DFT results

Compound	Space group	System	Functional	Remark	Result	lab value
Mo$_{2}$Si$_{3}$C$_{5}$	#160	-	DFT-HSE06	-	DOS within ~0.2 eV of E$_{F}$ 0.283 states/eV per atom	-
TiV$_{2}$C	#63	-	DFT-r2SCAN	-	V/N 11.4 Å^3/atom	-
BeLi$_{2}$SnS$_{4}$	#82	-	PET-OMat-S (machine-learned potential)	-	formation energy -0.97 eV atom⁻¹	-
RbBr3	P-1	-	PET-OMAD-S (machine-learned potential)	without LO-TO splitting	highest optical phonon frequency at Γ 175 cm^-1	-
Hg$_{3}$ZnS$_{3}$Te	#6	in the unit cell of Cd$_{3}$ZnS$_{3}$Te	DFT-HSE06	-	calculated minimum direct energy gap 0.578 eV	-
Ni$_{5}$Si	#65	-	BLYP	-	total magnetic moment per atom 0.10 Bohr magnetons per atom	-
ordered GaP$_{0.25}$As$_{0.75}$	#215	-	LC-ωPBE	-	V/N 21.0 Å^3/atom	-
Cd$_{3}$Se$_{2}$Te	#156	-	optPBE-vdW	-	formation energy -0.54 eV atom⁻¹	-
ScGaAl$_{2}$N$_{4}$	#156	at 3 gigapascals	DFT-PBEsol	without LO-TO splitting	highest optical phonon frequency at Γ 773 cm^-1	-
Pb$_{5}$CdS$_{5}$Se	#156	+2% uniaxial strain parallel to [0001]	DFT (LDA)	-	calculated E$_{gap}$ 0.44 eV	-
K$_{2}$LiF$_{3}$	#15	-	PBEsol+D3(BJ)	-	formation energy -2.93 eV atom⁻¹	-
Ag$_{3}$Ga$_{3}$S$_{3}$Te$_{2}$Se	#157	in the unit cell of In$_{3}$Ga$_{3}$S$_{3}$Te$_{2}$Se	r²SCAN+D3(BJ)	doubtful: a control may not isolate what it is meant to, or may not be quite as described; without LO-TO splitting	highest optical phonon frequency at Γ 278 cm^-1	-
FeCo3Mn4	Im-3m	-	DFT-PBEsol	-	V/N 11.0 Å^3/atom	-
Hf$_{2}$Ge	#140	-0.5% uniaxial strain parallel to [110]	DFT-HSE06	-	wavenumber of the lowest-lying optical phonon at the Brillouin zone centre (negative if imaginary) 80.82 cm^-1	-
In$_{2}$GaAl$_{2}$N$_{5}$	#160	-	HISS	-	calculated minimum direct energy gap 2.741 eV; m$_{h}$* (harmonic average over directions) 0.598 m_0	-
ordered Sr$_{0.5}$Ca$_{0.5}$I$_{2}$	#10	-	HSE06+D3	-	calculated E$_{gap}$ 4.69 eV	-
Cu2MnGeS4	I-4	-	DFT-r2SCAN	-	calculated density 4.186 g/cc; mean nearest-neighbor separation 2.283 Å; unit cell dimension a 5.318 Å; length of lattice vector c 10.74 Å; average nearest-neighbor distance at the 4-coordinate Cu site 2.300 Å	Cu2MnGeS4 (orthorhombic, Pmn21): density = 4.11 g/cm³ (X-ray density)
IrPS	#198	-	DFT-HSE06	-	Γ-point frequency of the computational cell's topmost phonon branch 493.3 cm^-1	-
BiSb$_{3}$In$_{4}$O$_{12}$	#6	-	DFT-r2SCAN	-	formation energy -1.51 eV atom⁻¹	-
SrCaSc4O8	F-43m	-	BLYP	doubtful: it includes the strain energy of another functional's geometry	formation energy -3.54 eV atom⁻¹	-
stannite-type CuMn2InSe4	I-42m	-	DFT-r2SCAN	-	total magnetic moment per atom 0.00 Bohr magnetons per atom	-
Rb2CaCl2Br2	I4/mmm	-	DFT-PBEsol	-	V/N 34.2 Å^3/atom	-
MgZn3O4	P-43m	-	AM05	-	V/N 11.9 Å^3/atom	-
NiAs-type MgS	-	-	r²SCAN+SOC	-	calculated E$_{gap}$ 4.03 eV	-